Simulation summary

At the G0W0@ωB97X-D3(BJ)//ωB97X-D3(BJ) level, gaseous CS2 (name: carbon disulfide) (remark: not checked against measurements) shows a vertical ionization energy from occupied level 5 (counted from the HOMO, degenerate levels as one) of 23.6 eV and a vertical ionization energy from occupied level 6 (counted from the HOMO, degenerate levels as one) of 26.4 eV.